Computed values

VSn3S8 in R-3m, no. 166; DFT-r2SCAN; largest spin moment on one atom 1.122 μB
(11-20)-oriented Ti4SbN2S surface in P-6m2, no. 187, thickness t = 6.4 Å; BLYP; density of states within about 0.2 eV of the Fermi level 0.645 states/eV per atom
(11-20)-oriented KTlCl2 surface in R3m, no. 160, thickness t = 6.5 Å; mBEEF; electron affinity 1.93 eV
Nb2RuSi2 in P4/mbm; PET-MAD-S 1.6 (machine-learned potential); lowest optical phonon at the zone centre (negative if imaginary) 101.4 cm⁻¹
Cd5Hg3Te8 in P-4, no. 81, sulfur atom occupying a tellurium lattice site (next to 2 Cd and 2 Hg), 6.25% S substitution; DFT-HSE06; lattice constant a 6.526 Å; lattice constant c 13.02 Å; mean distance from the doped site to its 4 nearest neighbours 2.618 Å; change in volume per atom -1.916 %
Sr2MnBiO6 in C2/m, no. 12; MACE-MPA-0 (machine-learned potential); elastic Debye temperature 356.6 K
(100)-oriented SrCo2N2 surface in I4/mcm, no. 140, thickness t = 12.0 Å; DFT-PBEsol; work function 3.43 eV
Ge3Si4 in R-3m, neutral Si vacancy (site 4 of 4), 42-atom cell, Si-rich; SevenNet-l3i5 (machine-learned potential); formation energy 1.90 eV
CuH6N2Br in C2/c, Ge substituting for N, 1 in 12; rVV10 (remark: doubtful: the moment doesn't fit the electron count, so bands are partly filled on this k-mesh); computed widest gap near the Fermi level 2.083 eV; computed gap between filled and empty levels 0.000 eV
Al2O3 in C2/c, no. 15; DFT (LDA); computed band gap 4.60 eV; vs experiment: Al2O3 (α, R-3c): band gap = 8.7 eV (single crystal)
NaLiPdZnO4 in P2/m, no. 10; DFT (LDA) (remark: doubtful: it includes the strain energy of another functional's geometry); formation energy -1.44 eV/atom
ScPbIO6 in P312, no. 149, neutral fluorine interstitial, calculated in a cell of 27 atoms; WC; computed widest gap near the Fermi level 2.311 eV; computed gap between filled and empty levels 0.000 eV
Ti4Fe in I4/m, no. 87; EAM (force field); elastic constant C44 80.74 GPa; Poisson's ratio (Hill average) 0.397; longitudinal speed of sound in a polycrystal 5.482 km/s; transverse speed of sound in a polycrystal 2.270 km/s; elastic Debye temperature 302.4 K
Na4LiI5 in Immm, neutral I vacancy (site 1 of 3), 50-atom cell; DFT-PBEsol; net spin moment of the cell 1 μB; largest spin moment on one atom 0.040 μB
TaSn3S7Se in P3m1, neutral S vacancy (site 5 of 7), 36-atom cell; r2SCAN+D3(BJ); density of states within about 0.4 eV of the Fermi level 0.151 states/eV per atom
Hf2CoAl3 in P63/mmc, no. 194, neutral boron interstitial, 36-site supercell, all Δμ = 0 relative to the elemental phases; DFT-PBEsol; formation energy 0.45 eV